Crystal	Symmetry	Case	Theory	Remark	Result
ZnO	P42/mmc	-	MS-B86bl	-	density of states within about 0.2 eV of the Fermi level 0.050 states/eV per atom
Mo2IrZn	#123	-	r2SCAN	-	density of states within about 0.2 eV of the Fermi level 0.839 states/eV per atom; mean Fermi velocity 3.988 10⁵ m/s
HfPt5	#65	-	LDA	-	density of states within about 0.2 eV of the Fermi level 0.749 states/eV per atom
Fe2SnGe	Fm-3m	-	PBEsol+SOC	-	density of states within about 0.2 eV of the Fermi level 0.597 states/eV per atom
Ag2Cu3Al3	#155	-	OFR2	-	density of states within about 0.2 eV of the Fermi level 0.317 states/eV per atom
ordered Ta1.5Nb0.5Cr	#123	cell parameters taken from Ta3NbMo2	HSE06	-	density of states within about 0.2 eV of the Fermi level 0.901 states/eV per atom
AgIn5	#123	-	optB88-vdW	-	density of states within about 0.2 eV of the Fermi level 0.448 states/eV per atom
ZrPt2Ge3	#6	-	MS-PBEl	-	density of states within about 0.2 eV of the Fermi level 0.538 states/eV per atom
HfMnAu4	C2/m	-	HISS	-	density of states within about 0.2 eV of the Fermi level 0.252 states/eV per atom; spin polarisation near the Fermi level 15.75 %; largest spin moment on one atom 4.618 μB
CuNiSn	#131	-	PBEsol	-	density of states within about 0.2 eV of the Fermi level 0.432 states/eV per atom; shear modulus (Hill average) 47.80 GPa; Young's modulus (Hill average) 127.2 GPa; elastic constant C11 214.5 GPa; elastic constant C12 38.86 GPa; elastic constant C13 103.8 GPa
Cr3Si-type trimolybdenum silicide	-	-	r2SCAN	doubtful	density of states within about 0.2 eV of the Fermi level 0.402 states/eV per atom
SrAg2P2	I4/mmm	-	SOGGA	-	density of states within about 0.2 eV of the Fermi level 0.374 states/eV per atom
Pt3Te5Se	#146	-	rVV10	doubtful	density of states within about 0.2 eV of the Fermi level 0.445 states/eV per atom
TaNb2WP4	#25	-	r2SCAN+SOC	-	density of states within about 0.2 eV of the Fermi level 0.389 states/eV per atom
copper germanium telluride	#44	+2% (010) biaxial strain, out-of-plane dimension fixed	PBEsol+D3(BJ)	-	density of states within about 0.2 eV of the Fermi level 0.225 states/eV per atom
Au3Li	P4/mmm	-	r2SCAN+SOC	-	density of states within about 0.2 eV of the Fermi level 0.258 states/eV per atom
Sc4AsSe3	Cmmm	+3% biaxial strain in the (001) plane	HSE06	-	density of states within about 0.2 eV of the Fermi level 0.405 states/eV per atom; energy relative to the unstrained cell 17.68 meV/atom; mean in-plane stress, positive in tension 4.508 GPa
LaIn2HgSi	#107	-	BLYP	doubtful: it relaxed to a cell whose proportions differ from the given one's by over 8%	density of states within about 0.2 eV of the Fermi level 0.513 states/eV per atom
Pd5SnSe2	#139	+3% biaxial strain parallel to (001)	LDA (VWN)	-	density of states within about 0.2 eV of the Fermi level 0.524 states/eV per atom
Lu4Ir2AgAuC2	#139	shear strain of +2.25% between the [100] and [001] directions	PBEsol	-	density of states within about 0.2 eV of the Fermi level 0.275 states/eV per atom; energy relative to the unstrained cell 1.346 meV/atom; shear stress 1.095 GPa
Hf2SiP3	#115	-	rev-vdW-DF2	-	density of states within about 0.2 eV of the Fermi level 0.271 states/eV per atom
ordered Zr0.25Ti0.75C	#65	-	LDA	-	density of states within about 0.2 eV of the Fermi level 0.158 states/eV per atom
Nb2AlC MAX phase	#194	-	HSE06	-	density of states within about 0.2 eV of the Fermi level 0.324 states/eV per atom
L12 AlCu3	Pm-3m	-	rVV10	-	density of states within about 0.2 eV of the Fermi level 0.308 states/eV per atom; mean Fermi velocity 10.61 10⁵ m/s